Computed values

NaTlCO3 [C2/m] was studied in r2SCAN+rVV10, where its formation enthalpy equals -1.56 eV/atom. Within r²SCAN, Ba4PtS3 [Pm-3m] is found to have a formation enthalpy of -2.01 eV/atom. Pb2Sm2O7 [Fd-3m] was studied in r²SCAN, where its formation enthalpy equals -2.31 eV/atom. Within r²SCAN, BeSiN2 [P-4m2] is found to have a formation enthalpy of -1.39 eV/atom. Ba4Pt3Si [Amm2] was studied in r²SCAN, where its formation enthalpy equals -0.78 eV/atom. Ga3SbO7 [R3c] was studied in r²SCAN, where its formation enthalpy equals -1.86 eV/atom. K2PdSe2 [Immm] was studied in r2SCAN+rVV10, where its formation enthalpy equals -1.05 eV/atom. Th2O2SeS [P4mm] was studied in r²SCAN, where its formation enthalpy equals -3.29 eV/atom. Within r²SCAN, TiP-type HfAs [P63/mmc] is found to have a formation enthalpy of -1.16 eV/atom. Within r2SCAN+rVV10, LaYBr6 [R3] is found to have a formation enthalpy of -2.15 eV/atom. Within r2SCAN+rVV10, NaMn2AuP2 [I4mm] is found to have a formation enthalpy of -0.54 eV/atom. YGaS3 [R3m] was studied in r2SCAN+rVV10, where its formation enthalpy equals -1.53 eV/atom. Within r2SCAN+rVV10, KSnSeCl [Pmn21] is found to have a formation enthalpy of -1.34 eV/atom. Within r²SCAN, KPt5(CN)11 [P1] is found to have a formation enthalpy of 0.12 eV/atom. Within r²SCAN, LuRh3Be2 [P6/mmm] is found to have a formation enthalpy of -0.69 eV/atom. Within r2SCAN+rVV10, CaAuAs [P63/mmc] is found to have a formation enthalpy of -0.98 eV/atom. Within r²SCAN, LiGa2 [P4/mmm] is found to have a formation enthalpy of -0.17 eV/atom. Within GGA-PBEsol, AcNiSi3 [I4mm] is found to have a formation enthalpy of -0.67 eV/atom. Within r2SCAN+rVV10, LiUO2(BO3) [P1] is found to have a formation enthalpy of -2.90 eV/atom. TaBO4 [I4_1/amd] was studied in r²SCAN, where its formation enthalpy equals -2.93 eV/atom. Y3V2N6 [I4/mmm] was studied in GGA-PBEsol, where its formation enthalpy equals -1.50 eV/atom. Within r²SCAN, AuGa2Al3 [P4/nmm] (no spin) is found to have a formation enthalpy of -0.15 eV/atom. Within HSE, NaGeSbO5 [C2/c] is found to have a formation enthalpy of -1.68 eV/atom. Within r²SCAN, NbCrSi [P-62m] is found to have a formation enthalpy of -0.46 eV/atom. Li2Si3B2O10 [P3121] was studied in PBE0, where its formation enthalpy equals -2.69 eV/atom. V4MoO13 [Pm] (non-spin-polarized) was studied in r²SCAN, where its formation enthalpy equals -2.37 eV/atom. Within r2SCAN+rVV10, Na3As-type Li3P is found to have a formation enthalpy of -0.79 eV/atom. RaBrF [P4/nmm] was studied in r²SCAN, where its formation enthalpy equals -3.37 eV/atom. BiPtI [P4/nmm] was studied in r2SCAN+rVV10, where its formation enthalpy equals -0.27 eV/atom. Ir3Pt4Cu2 [P-3m1] was studied in r2SCAN+rVV10, where its formation enthalpy equals -0.06 eV/atom. CaIn2Te4 [I-42m] was studied in r2SCAN+rVV10, where its formation enthalpy equals -0.73 eV/atom. Mn4CrO5(OH)5 [Cm] was studied in r2SCAN+rVV10, where its formation enthalpy equals -1.75 eV/atom.